{"compound": "lithium tetraselenophosphate", "space_group": "I4̄2m", "method": "SevenNet-0+D3(BJ) (machine-learned potential)", "bulk modulus [GPa]": 26}